Calculated properties

| Formula | Case | Functional | Shortest bond from adsorbate O to surface Ru [Å] | O-C bond length within the adsorbate [Å] | C-H bond length within the adsorbate [Å] |
|---|---|---|---|---|---|
| HCOO* on dmpd-precovered Ru(0001) (1.3 dmpd/nm²) | 1.59 nm² cell, dmpd: 2,4-dimethylpentadienyl | rev-vdW-DF2 | 2.14 | 1.27 | 1.11 |